DFT results

formula  space group  theory  shear modulus of elasticity [GPa]  Young modulus [GPa]
double perovskite Ba₂MnMoO₆  -  r2SCAN+U  68  175
Sr2ZnIrO6  I4/m  r2SCAN  41  112
CdSc₈S₄ (cadmium scandium sulfide)  I4/m, No. 87  r2SCAN  43  110
BaAg₂O₂ (barium silver oxide)  I4₁/amd, No. 141  r2SCAN  21  57